{"compound": "GaCr3S6", "space_group": "I41/amd", "method": "r2SCAN meta-GGA", "magnetic moment [μB per atom]": 0.00}
{"compound": "pyrophanite (MnTiO3)", "space_group": "R-3", "method": "r2SCAN+U", "magnetic moment [μB per atom]": 0.00}
{"compound": "Zn2SeS", "space_group": "P-4m2", "method": "HSE06+D3", "magnetic moment [μB per atom]": 0.00}
{"compound": "Ge2AsS2", "space_group": "C2/m", "method": "rev-vdW-DF2", "magnetic moment [μB per atom]": 0.00}
{"compound": "AsS5Br", "space_group": "P1", "method": "r2SCAN+rVV10", "magnetic moment [μB per atom]": 0.00}
{"compound": "SiPN3", "space_group": "Cc", "method": "r2SCAN+rVV10", "magnetic moment [μB per atom]": 0.00}
{"compound": "BaSrNiWO6", "space_group": "F-43m", "method": "r2SCAN+U", "magnetic moment [μB per atom]": 0.00}
{"compound": "AgGaTe2", "space_group": "I-42d", "method": "r2SCAN+rVV10", "magnetic moment [μB per atom]": 0.00}
{"compound": "ordered ZnSe0.8S0.2", "space_group": "I-4", "method": "r2SCAN meta-GGA", "magnetic moment [μB per atom]": 0.00}
{"compound": "Li2NiGe2", "space_group": "I41/amd", "method": "r2SCAN meta-GGA", "magnetic moment [μB per atom]": 0.00}
{"compound": "Ba2GeAs2", "space_group": "P21/c", "method": "r2SCAN meta-GGA", "magnetic moment [μB per atom]": 0.00}
{"compound": "AlVO4-type AlPO4", "space_group": "P-1", "method": "r2SCAN meta-GGA", "magnetic moment [μB per atom]": 0.00}
{"compound": "LiMo2O4", "space_group": "Imm2", "method": "HSE06 hybrid DFT", "magnetic moment [μB per atom]": 0.14}
{"compound": "IrSbTe", "space_group": "P213", "method": "r2SCAN+D4", "magnetic moment [μB per atom]": 0.00}
{"compound": "fluorite-type SrCl2", "space_group": "Fm-3m", "method": "r2SCAN meta-GGA", "magnetic moment [μB per atom]": 0.00}
{"compound": "Mn3(P2O7)2", "space_group": "P21/c", "method": "r2SCAN+U", "magnetic moment [μB per atom]": 0.62}
{"compound": "TiTa5C3", "space_group": "C2/m", "method": "r2SCAN meta-GGA", "magnetic moment [μB per atom]": 0.00}
{"compound": "ErOI", "space_group": "P4/nmm", "method": "r2SCAN+rVV10", "remark": "4f moments left out", "magnetic moment [μB per atom]": 0.00}
{"compound": "Sr5Cr5O14", "space_group": "R-3m", "method": "r2SCAN+U", "magnetic moment [μB per atom]": 0.00}
{"compound": "Er2Cu(SeO4)2(TeO3)2", "space_group": "P-1", "method": "r2SCAN+U", "remark": "4f moments left out", "magnetic moment [μB per atom]": 0.00}
{"compound": "NaMnVO4", "space_group": "Pnma", "method": "r2SCAN+U", "magnetic moment [μB per atom]": 0.00}
{"compound": "chalcopyrite NaPN2", "space_group": "I-42d", "method": "HSE06 hybrid DFT", "magnetic moment [μB per atom]": 0.00}
{"compound": "Gd4Te7", "space_group": "P-4m2", "method": "r2SCAN meta-GGA", "remark": "the magnetic order is undecided", "magnetic moment [μB per atom]": 2.55}
{"compound": "AgTa2F12", "space_group": "P-1", "method": "r2SCAN+rVV10", "remark": "the magnetic order is undecided", "magnetic moment [μB per atom]": 0.07}